First-principles data

ordered Ge$_{0.8}$Si$_{0.2}$C (space group R3m) | SevenNet-0 (machine-learned potential) (remark: doubtful: it includes the strain energy of another functional's geometry) | ΔH$_f$: 0.83 eV/atom
Th4N2As2SO (space group C222) | LDA (VWN) | harmonic average of the effective mass of holes over crystal directions: 0.274 mₑ